Computed values

DFT-r2SCAN predicts that Pd at the Zr position (Pd_{Zr}) in HfZrO4 (HZO) (Cmmm, orthorhombic) (remark: the spin is unsure) has a Pd site-projected magnetic moment inside the PAW augmentation sphere, defect charge -2 of 1.40 Bohr magnetons and a Pd site-projected magnetic moment inside the PAW augmentation sphere, defect charge -3 of 0.81 Bohr magnetons.